First-principles data

formula	symmetry	case	functional	remark	ΔE_f [eV]
CaPd4In2Sn	R-3m	neutral In-on-Pd antisite (14-fold site), 32-atom cell, from the pure elements	GGA-PBEsol	doubtful	1.79